Calculated properties

B1 CHf, under uniaxial strain of +1.5% in the [001] direction, other dimensions fixed by AM05 → average DOS within approximately ±0.2 eV of the Fermi level 0.145 states/eV per atom, strain energy per atom 4.500 meV per atom, longitudinal stress in uniaxial tension (+) or compression (−) 7.566 GPa
In2PAs [P3m1] by PBE+D3 → softest optical mode frequency at q = 0 (negative if unstable) 36.59 1/cm
rhombohedral HfO3Sr [R3m], at the lattice parameters of SrTiO3 by LAK (remark: doubtful) → hole eff. mass (directional harmonic avg.) 1.161 m_0
HfSe2Sn2Te4, 2D sheet, at the lattice parameters of Sn2GeTe4Se2 by PBEsol → work function φ 5.09 eV
CuPt-ordered In0.5Ga0.5Sb, -1% isotropic strain within the (0001) plane by PBEsol → lattice parameter a 4.423 Å, c-axis length 22.06 Å, D_calc 5.705 g/cm^3, mean distance to the closest neighbouring atom 2.685 Å, min. Sb–1NN distance 2.645 Å, longest center-to-vertex distance in the Sb coordination polyhedron 2.815 Å
orthorhombic ordered In0.25Al0.75Sb [Pmm2], -2.25% biaxial strain in (100), no Poisson relaxation by PBE (remark: doubtful) → average electronic part of the relative permittivity 13.29, long-wavelength refractive index n∞ averaged over polarisation directions 3.646
trigonal Al2InP3 [P3m1], under uniaxial strain of +2% in the [1-100] direction, other dimensions fixed by LDA → strain energy per atom 3.853 meV per atom, longitudinal stress in uniaxial tension (+) or compression (−) 2.784 GPa
orthorhombic AgSe2Y [P2_12_12_1] by PBEsol → formation enthalpy -1.21 eV per atom
rhombohedral GeSSeSn [R3m], at a pressure of 8 GPa by PBE (remark: doubtful: the gap is so narrow that the bands may be crossed or inverted) → computed smallest direct gap 0.091 eV
orthorhombic BCoFe [Fmmm], under +1.5% shear between [010] and [100] by PET-OMat-S (machine-learned potential) → strain energy per atom 0.780 meV per atom, shear stress 1.867 GPa
tetragonal S3Se2TeZn6 [P4/mmm] by PBE → volume 19.0 Å^3/atom
rhombohedral Al2NP [R3m] by PBE0 → computed smallest direct gap 0.875 eV